Calculated properties

1. amorphous SiO2 with 4.1×10¹⁴ OH/cm², reaction O-H* + MoO2Cl2 → O-MoO2Cl* + HCl at a full inhibitor layer of trimethoxy(propyl)silane (bound by Si(nPr)(OMe)3 + H* → SiC5H13O2* + CH4O; 2.8 per nm²), 1.45 nm² supercell, gas pressure 10 Pa: transition-state theory on optB88-vdW//r2SCAN+rVV10 (remark: not checked against measurements; one patch of a glass that a learned potential made; the slab has a lower form; with estimated vibrations) Arrhenius activation energy of the surface reaction starting from the adsorbed state at 400 °C 1.34 eV, decadic logarithm of the rate coefficient in s⁻¹ for reaction out of the adsorbed state at 400 °C 1.4, common logarithm of the rate coefficient for the reverse process (per second) at 400 °C 12.5, log10 of the reaction probability per impingement at T = 400 °C -12.4
2. clean ruthenium (0001) surface, reaction [C3H7O]* + HfCl4 → Cl* + [C3H7O]HfCl3* at a full inhibitor layer of isopropanol (bound by iPrOH → C3H7O* + ½ H2; 3.8 per nm²), less one molecule per cell,, 1.57 nm² supercell, gas pressure 10 Pa: transition-state theory on rev-vdW-DF2//r2SCAN+rVV10 (remark: not checked against measurements; a higher saddle may lie on the way; an unconfirmed saddle; with estimated vibrations) Arrhenius activation energy of the surface reaction starting from the adsorbed state at 250 °C 0.25 eV, decadic logarithm of the rate coefficient in s⁻¹ for reaction out of the adsorbed state at 250 °C 10.7, common logarithm of the rate coefficient for the reverse process (per second) at 250 °C 12.6, log10(forward TOF / s⁻¹) at 250 °C, without the back reaction 4.1
3. amorphous HfO2 with 6.7 OH per nm², reaction O-H* + Hf(NEtMe)4 → O-Hf(NEtMe)3* + HNEtMe (Hf(NEtMe)4 = tetrakis(ethylmethylamido)hafnium) at a full inhibitor layer of (dimethylamino)trimethylsilane (bound by SiMe3(NMe2) + H* → SiC3H9* + C2H7N; 2.5 per nm²), less one molecule per cell,, 1.19 nm² cell, gas at 10 Pa: transition-state theory on rev-vdW-DF2//r2SCAN+rVV10 (remark: not checked against measurements; crowded by its periodic images; one patch of a glass that a learned potential made; the top may be a constrained point on the way into the layer; with estimated vibrations) Arrhenius activation energy of the surface reaction starting from the adsorbed state at 250 °C 0.86 eV, decadic logarithm of the rate coefficient in s⁻¹ for reaction out of the adsorbed state at 250 °C -0.3
4. dimerized Si(100)-(2×1) surface saturated with one H atom per dimer atom, reaction H2 → H* + H* (opening one of the surface's Si-Si bonds), 1.18 nm² supercell, gas pressure 10 Pa: transition-state theory on optB88-vdW//r2SCAN+rVV10 (remark: r2SCAN+rVV10 missed its lab check on barriers) Arrhenius activation energy of the surface reaction starting from the adsorbed state at 250 °C 2.47 eV, decadic logarithm of the rate coefficient in s⁻¹ for reaction out of the adsorbed state at 250 °C -13.2, common logarithm of the rate coefficient for the reverse process (per second) at 250 °C -12.3, log10 of the reaction probability per impingement at T = 250 °C -25.8
5. clean TiN (100) facet, reaction [CH3O]* + Hf(NMe2)4 → NMe2* + [CH3O]Hf(NMe2)3 (Hf(NMe2)4 = tetrakis(dimethylamido)hafnium) at a full inhibitor layer of trimethoxy(propyl)silane (bound by Si(nPr)(OMe)3 → SiC5H13O2* + CH3O*; 1.7 per nm²), less one molecule per cell,, 1.78 nm² supercell, gas pressure 10 Pa: transition-state theory on r2SCAN+rVV10 (remark: not checked against measurements; from a constrained structure, not a true saddle; its electronic state is in doubt; the constraint may raise the top; the products lie above the transition state; with estimated vibrations) Arrhenius activation energy of the surface reaction starting from the adsorbed state at 250 °C 0.23 eV, lg(A/s⁻¹) for the forward reaction of the adsorbed reactant, T = 250 °C 7.8, decadic logarithm of the rate coefficient in s⁻¹ for reaction out of the adsorbed state at 250 °C 5.6, log10 of the reaction probability per impingement at T = 250 °C -4.0
6. clean tungsten (110) surface, reaction Hf(NMe2)4 → C8H23HfN4* + H* (by C-H scission; Hf(NMe2)4 = tetrakis(dimethylamido)hafnium) at a full inhibitor layer of trimethoxy(propyl)silane (bound by Si(nPr)(OMe)3 → SiC5H13O2* + CH2O* + ½ H2; 2.0 per nm²), 1.48 nm² supercell, gas pressure 10 Pa: transition-state theory on r2SCAN+rVV10 (remark: not checked against measurements; an unconfirmed saddle; the inhibitors move aside, over an unknown barrier; with estimated vibrations) Arrhenius activation energy of the surface reaction starting from the adsorbed state at 250 °C 1.21 eV, lg(A/s⁻¹) for the forward reaction of the adsorbed reactant, T = 250 °C 8.5, decadic logarithm of the rate coefficient in s⁻¹ for reaction out of the adsorbed state at 250 °C -3.1, common logarithm of the rate coefficient for the reverse process (per second) at 250 °C 4.0, log10 of the reaction probability per impingement at T = 250 °C -14.7
7. Cu2O(100) with 5.6 bridging OH per nm² (a model of copper's native oxide), reaction [C4H9O3P]H* + Ru(EtCp)2 → [C4H9O3P]Ru(EtCp)* + EtCpH (Ru(EtCp)2 = bis(ethylcyclopentadienyl)ruthenium) at a full inhibitor layer of butylphosphonic acid (bound by BuPO3H2 + OH* → PC4H10O3* + H2O; 5.6 per nm²), 1.43 nm² cell, gas at 10 Pa: transition-state theory on optB88-vdW//r2SCAN+rVV10 (remark: not checked against measurements; a surface atom is drawn up, over an unknown barrier; crowded by its periodic images; from a constrained structure, not a true saddle; with estimated vibrations) Arrhenius activation energy of the surface reaction starting from the adsorbed state at 250 °C 8.25 eV, decadic logarithm of the rate coefficient in s⁻¹ for reaction out of the adsorbed state at 250 °C -65.5
8. amorphous Al2O3 with 7.2 OH per nm², reaction [C2H5O]* + Mo(cht)(CO)3 → [C2H5O]Mo(cht)(CO)2* + CO (Mo(cht)(CO)3 = tricarbonyl(cycloheptatriene)molybdenum) at a full inhibitor layer of ethanol (bound by EtOH + OH* → C2H5O* + H2O; 5.4 per nm²), 1.11 nm² cell, gas at 10 Pa: transition-state theory on HSE06-D3(BJ)//r2SCAN+rVV10 (remark: not checked against measurements; a spectator ligand has slipped on or left its metal; an unconfirmed saddle; one patch of a glass that a learned potential made; the slab has a lower form; with estimated vibrations) Arrhenius activation energy of the surface reaction starting from the adsorbed state at 250 °C 2.53 eV, decadic logarithm of the rate coefficient in s⁻¹ for reaction out of the adsorbed state at 250 °C -12.6, common logarithm of the rate coefficient for the reverse process (per second) at 250 °C 7.2, log10 of the reaction probability per impingement at T = 250 °C -25.2
9. amorphous Si3N4, surface groups: 4.3 NH2/nm² + 4.3 NH/nm², reaction [C5H9O2]* + Ru(tmm)(CO)3 → [C5H9O2]Ru(tmm)(CO)2* + CO (Ru(tmm)(CO)3 = tricarbonyl(trimethylenemethane)ruthenium) at a full inhibitor layer of pivalic acid (bound by tBuCOOH + NH2* → C5H9O2* + NH3; 3.4 per nm²), less one molecule per cell,, 1.16 nm² supercell, gas pressure 10 Pa: transition-state theory on rev-vdW-DF2//r2SCAN+rVV10 (remark: not checked against measurements; its edge-sharing tetrahedra may be unusually reactive; one patch of a glass that a learned potential made; the slab has a lower form; with estimated vibrations) Arrhenius activation energy of the surface reaction starting from the adsorbed state at 250 °C 1.89 eV, decadic logarithm of the rate coefficient in s⁻¹ for reaction out of the adsorbed state at 250 °C -4.8, common logarithm of the rate coefficient for the reverse process (per second) at 250 °C 9.9, log10 of the reaction probability per impingement at T = 250 °C -17.3
10. amorphous TiO2 with 4.1 OH per nm², reaction OH* + Hacac → acac* + H2O (Hacac = acetylacetone (enol)), 1.46 nm² cell, gas at 10 Pa: transition-state theory on optB88-vdW//r2SCAN+rVV10 (remark: r2SCAN+rVV10 missed its lab check on sticking probabilities; one patch of a glass that a learned potential made; with estimated vibrations) Arrhenius activation energy of the surface reaction starting from the adsorbed state at 250 °C 0.05 eV, decadic logarithm of the rate coefficient in s⁻¹ for reaction out of the adsorbed state at 250 °C 12.4, common logarithm of the rate coefficient for the reverse process (per second) at 250 °C 11.9, log10 of the reaction probability per impingement at T = 250 °C -1.2
11. bare Mo(110), reaction MoOF4 → MoOF3* + F* at a full inhibitor layer of bis(dimethylamino)dimethylsilane (bound by SiMe2(NMe2)2 → SiC6H17N2* + ½ H2; 2.0 per nm²), less one molecule per cell,, 1.54 nm² cell, gas at 10 Pa: transition-state theory on optB88-vdW//r2SCAN+rVV10 (remark: not checked against measurements; with estimated vibrations) Arrhenius activation energy of the surface reaction starting from the adsorbed state at 400 °C 0.14 eV, decadic logarithm of the rate coefficient in s⁻¹ for reaction out of the adsorbed state at 400 °C 12.2, common logarithm of the rate coefficient for the reverse process (per second) at 400 °C 10.1, log10(forward TOF / s⁻¹) at 400 °C, without the back reaction 4.2
12. clean copper (111) surface, reaction H2 → H* + H*, 0.88 nm² supercell, gas pressure 10 Pa: transition-state theory on rev-vdW-DF2//r2SCAN+rVV10 (remark: r2SCAN+rVV10 missed its lab check on barriers) Arrhenius activation energy of the surface reaction starting from the adsorbed state at 250 °C 0.47 eV, decadic logarithm of the rate coefficient in s⁻¹ for reaction out of the adsorbed state at 250 °C 5.1, common logarithm of the rate coefficient for the reverse process (per second) at 250 °C 5.4, log10 of the reaction probability per impingement at T = 250 °C -6.8
13. a-WO3 surface (4.1 OH nm⁻²) representing the native oxide of tungsten, reaction O-H* + HfI4 → O-HfI3* + HI, 1.46 nm² supercell, gas pressure 10 Pa: transition-state theory on rev-vdW-DF2//r2SCAN+rVV10 (remark: this method missed its lab check on sticking probabilities; one patch of a glass that a learned potential made) Arrhenius activation energy of the surface reaction starting from the adsorbed state at 250 °C 0.47 eV, decadic logarithm of the rate coefficient in s⁻¹ for reaction out of the adsorbed state at 250 °C 7.9, common logarithm of the rate coefficient for the reverse process (per second) at 250 °C 6.3, log10 of the reaction probability per impingement at T = 250 °C -0.7
14. AlN(0001) with 0.75 ML NH2 + 0.25 ML NH3 on the surface Al atoms, reaction N-H* + Mo(NtBu)2(NMe2)2 → N-Mo(NtBu)2(NMe2)* + HNMe2 (Mo(NtBu)2(NMe2)2 = bis(tert-butylimido)bis(dimethylamido)molybdenum), 1.00 nm² supercell, gas pressure 10 Pa: transition-state theory on rev-vdW-DF2//r2SCAN+rVV10 (remark: this method missed its lab check on sticking probabilities; a lower path may exist; crowded by its periodic images; the polar slab has an unscreened field) Arrhenius activation energy of the surface reaction starting from the adsorbed state at 250 °C 1.29 eV, decadic logarithm of the rate coefficient in s⁻¹ for reaction out of the adsorbed state at 250 °C -3.5